Calculated properties

crystal & case & theory & remark & result & measured \\
\hline
ScSi (111) (Cmcm) on ZrS$_2$ (0001) (P$\bar{3}$m1) & - & r²SCAN+rVV10 with HSE06 band edges & this method failed a lab check: a barrier's change between two metals on one substrate & n-SBH 0.24 eV; p-SBH 1.43 eV & - \\
Cu (110)/SnSe monolayer junction & - & r²SCAN+rVV10 with HSE06 band edges & the sheet didn't stay whole; this method failed a lab check: a barrier's change between two contacts, against spectra & n-SBH 0.523 eV; p-SBH 1.022 eV & - \\
RuO$_2$ (100) (P4$_2$/mnm) on YF$_3$ (010) (Pnma) & - & r²SCAN+rVV10 with HSE06 band edges & this method failed a lab check: a barrier's change between two metals on one substrate & n-SBH 5.63 eV; p-SBH 4.68 eV & - \\
Si (110) with a V$_2$B$_3$ overlayer & - & r²SCAN with HSE06 band edges & this method failed its lab check & n-SBH 0.58 eV; p-SBH 0.54 eV & - \\
Ni$_3$Sn$_4$ (001) (C2/m) on HfO$_2$ (100) (P4$_2$/nmc) & - & r²SCAN+rVV10 with HSE06 band edges & this method failed a lab check: a barrier's change between two metals on one substrate & n-SBH 2.58 eV; p-SBH 3.72 eV & - \\
4H-SiC/a-Be$_{0.9}$Mg$_{0.1}$O interface & - & r²SCAN with hybrid band edges & a learned potential made the glass; this method failed a lab check: barrier for electrons & CBO (Be0.9Mg0.1O relative to 4H-SiC) 2.084 eV & - \\
Ge (111) with a Ni$_2$Si overlayer & - & r²SCAN with HSE06 band edges & - & n-SBH 0.54 eV; p-SBH 0.11 eV & - \\
R-3 Pd20Te7(11-20) on P-3m1 La2O3(0001) & - & r²SCAN+rVV10 with HSE06 band edges & this method failed a lab check: a barrier's change between two metals on one substrate & n-SBH 2.70 eV; p-SBH 2.57 eV & - \\
Ca2N on AlGaN2(000-1) & - & r²SCAN with HSE06 band edges & this method failed its lab check & n-SBH 4.10 eV; p-SBH 0.09 eV & - \\
Ge (111) with a La$_2$Ni$_3$ overlayer & - & r²SCAN with HSE06 band edges & this method failed its lab check & n-SBH 0.49 eV; p-SBH 0.16 eV & - \\
ScPO$_4$ (100) (zircon type) with an Y (0001) overlayer & - & r²SCAN+rVV10 with HSE06 band edges & - & n-SBH 1.10 eV & - \\
Fe$_3$Al$_2$Si$_4$ (001) (Cmcm) on Ba$_2$PbO$_4$ (112) (I4/mmm) & - & r²SCAN+rVV10 with HSE06 band edges & this method failed a lab check: a barrier's change between two metals on one substrate & n-SBH -0.16 eV; p-SBH 2.57 eV & - \\
Ag(111) on SiC(110) (zinc blende structure) & - & r²SCAN+rVV10 with HSE06 band edges & - & n-SBH 0.65 eV & Ag on SiC (6H): Schottky barrier for electrons 1.5 eV (n-type, interface layer suspected, C-V) \\
O-terminated diamond (111) with a TiC overlayer & - & r²SCAN with HSE06 band edges & this method failed its lab check & n-SBH 3.54 eV; p-SBH 1.76 eV & - \\
O-terminated diamond (001) with a NbGe$_2$ overlayer & - & r²SCAN with HSE06 band edges & this method failed its lab check & n-SBH 3.23 eV; p-SBH 2.07 eV & - \\
NbAu$_2$ (11$\bar{2}$0) (P6/mmm) on BaO$_2$ (001) (I4/mmm) & - & r²SCAN+rVV10 with HSE06 band edges & this method failed a lab check: a barrier's change between two metals on one substrate & n-SBH 3.10 eV; p-SBH 0.76 eV & - \\
ThO$_2$ (110) (fluorite type) with a CuZn (110) overlayer & - & r²SCAN+rVV10 with HSE06 band edges & - & n-SBH 3.45 eV & - \\
ScAl$_3$ (111) (Pm$\bar{3}$m) on RbH (100) (Fm$\bar{3}$m) & - & r²SCAN+rVV10 with HSE06 band edges & this method failed a lab check: a barrier's change between two metals on one substrate & n-SBH 0.88 eV; p-SBH 3.03 eV & - \\
ZrO2-terminated BaZrO$_3$ (001) (cubic perovskite type) with an Ir (111) overlayer & - & r²SCAN+rVV10 with HSE06 band edges & - & n-SBH 2.29 eV & - \\
S_Si substitutional impurity at the MoSi$_2$(110)∥Si(001) interface & sheet concentration of 1.12×10¹⁴ atoms/cm² & DFT-r2SCAN & a lone dopant may differ; an idealized interface; this method failed its lab check & Schottky barrier height for electrons, φ$_{Bn}$ 0.28 eV; Schottky barrier height for holes 0.50 eV & - \\
4H-SiC/a-Sr$_{0.6}$Ti$_{0.4}$O$_{1.4}$ interface & - & r²SCAN with hybrid band edges & a learned potential made the glass; this method failed a lab check: barrier for electrons & CBO (Sr$_{0.6}$Ti$_{0.4}$O$_{1.4}$ relative to 4H-SiC) 0.127 eV & - \\
amorphous Zr0.8Ta0.2O2.1 on 4H-SiC & - & r²SCAN with hybrid band edges & a learned potential made the glass; this method failed a lab check: barrier for electrons & CBO (Zr$_{0.8}$Ta$_{0.2}$O$_{2.1}$ relative to 4H-SiC) 0.253 eV & - \\
ZnTe (110) with a TaRu overlayer & - & r²SCAN with HSE06 band edges & this method failed its lab check & n-SBH 0.95 eV; p-SBH 1.01 eV & - \\
BN (0001) (layered boron nitride structure) with a Ga (010) overlayer & - & r²SCAN+rVV10 with HSE06 band edges & - & n-SBH 3.37 eV & - \\